Simulation summary

ZrMoSe2Te2 in Cm, +1% uniaxial strain along [001] / PBE+D3(BJ) / N(E) within ~0.2 eV of EF 0.547 states/eV per atom / elastic strain energy 0.664 meV atom⁻¹ / longitudinal stress in uniaxial tension (+) or compression (−) 0.907 GPa
Ti₂CN in Pmm2, No. 25, ε_biax = +1.2% in the (100) plane / PBE / N(E) within ~0.2 eV of EF 0.756 states/eV per atom / mean magnitude of the group velocity on the Fermi surface 2.192 10⁵ m/s / elastic strain energy 4.688 meV atom⁻¹ / mean in-plane stress σ∥ (positive = tensile) 5.803 GPa
CrB-type nickel monoboride, [001] axis strained uniaxially by -1.5% / LDA / N(E) within ~0.2 eV of EF 0.270 states/eV per atom / mean magnitude of the group velocity on the Fermi surface 4.848 10⁵ m/s / elastic strain energy 1.639 meV atom⁻¹ / longitudinal stress in uniaxial tension (+) or compression (−) -4.421 GPa
RhIr₂ in P3̄m1, No. 164 / PBEsol / N(E) within ~0.2 eV of EF 1.039 states/eV per atom / mean magnitude of the group velocity on the Fermi surface 6.062 10⁵ m/s
Pt₂CuIn in P4/mmm, No. 123, [100] axis strained uniaxially by -1% / PBE / N(E) within ~0.2 eV of EF 0.275 states/eV per atom / elastic strain energy 0.502 meV atom⁻¹ / longitudinal stress in uniaxial tension (+) or compression (−) -1.122 GPa
Fe₂GaP in P2₁, No. 4, ε_biax = +4.5% in the (001) plane / PBEsol / N(E) within ~0.2 eV of EF 0.702 states/eV per atom / spin polarization P close to the Fermi level -60.56 % / maximum local spin moment 1.134 Bohr magnetons / elastic strain energy 32.90 meV atom⁻¹ / mean in-plane stress σ∥ (positive = tensile) 9.824 GPa
titanium ditelluride, free-standing 2D crystal / WC / N(E) within ~0.2 eV of EF 0.482 states/eV per atom
Fe3Co2Ni in P-3m1 / r2SCAN / N(E) within ~0.2 eV of EF 1.132 states/eV per atom / spin polarization P close to the Fermi level -75.83 % / maximum local spin moment 3.005 Bohr magnetons
GaHg in P213, -1% uniaxial strain along [001] / PBE / N(E) within ~0.2 eV of EF 0.447 states/eV per atom / longitudinal stress in uniaxial tension (+) or compression (−) 0.084 GPa
AuGaSTe in Fmmm, No. 69 / r2SCAN / N(E) within ~0.2 eV of EF 0.573 states/eV per atom
cobalt aluminide in C2/m, No. 12, FM ordering / PBE / N(E) within ~0.2 eV of EF 0.691 states/eV per atom / spin polarization P close to the Fermi level -24.84 % / maximum local spin moment 0.555 Bohr magnetons
SiHfSe4 in Cmmm / PBE / N(E) within ~0.2 eV of EF 0.176 states/eV per atom